Computed values

DFT (r2SCAN) gives VNbO$_{5}$ in P4/nmm, no. 129 (+1% uniaxial deformation along [001]) a lattice constant a of 6.760 angstrom, a lattice parameter c of 4.129 angstrom, a density of 3.940 g/cc, a mean NN distance of 1.726 angstrom, a shortest center-to-vertex distance in the V coordination polyhedron of 1.709 angstrom and a longest V–neighbour distance in the first coordination sphere of 1.709 angstrom.
DFT (r2SCAN) predicts that Ca2CrP3 in P-1 (-1% biaxial strain in the (001) plane) has a computed band gap of 0.00 eV.